Simulation summary

We ran DFT-r2SCAN on a periodically ordered alloy containing 1 C_P per 8 P lattice sites in InP (indium phosphide) [F-43m] (neutral In8P7C cell of symmetry F-43m, in tension along [111], other stresses relaxed) and found that its distance between the In-P neighbours that the load stretches most (at 12.5% tensile strain) is 2.870 Å, its distance between the In-P neighbours that the load stretches most (at 15% tensile strain) is 3.038 Å, its distance between the In-P neighbours that the load stretches most (at 16.2% tensile strain) is 3.159 Å and its distance between the In-P neighbours that the load stretches most (at 17.5% tensile strain) is 3.342 Å.